Simulation summary

* cobalt disilicide (Fm-3m), H_i migration, highest-energy TS for 3D migration, H coordination: 2 Co + 2 Si: DFT (r2SCAN) d_min(H-Co) 1.61 Å, d_min(H-Si) 1.64 Å, distance between the H atom and the closest Si site of the perfect lattice 1.36 Å, H jump distance 1.35 Å